CdBeS2 in Pna21, interstitial Be / hybrid DFT (HSE06) / charge-state transition level (2+/1+) referenced to the VBM 2.35 eV / charge-state transition level (2+/1+) under the CBM 1.24 eV / charge-state transition level (1+/0) referenced to the VBM 2.89 eV / charge-state transition level (1+/0) under the CBM 0.71 eV / charge-state transition level (0/1-) referenced to the VBM 3.30 eV / charge-state transition level (0/1-) under the CBM 0.29 eV
wurtzite ZnS in P63mc, S on Zn's site / DD-RSH-CAM / charge-state transition level (3+/2+) referenced to the VBM 0.00 eV / charge-state transition level (3+/2+) under the CBM 4.15 eV / charge-state transition level (2+/1+) referenced to the VBM 0.63 eV / charge-state transition level (2+/1+) under the CBM 3.53 eV / charge-state transition level (1+/0) referenced to the VBM 0.92 eV / charge-state transition level (1+/0) under the CBM 3.23 eV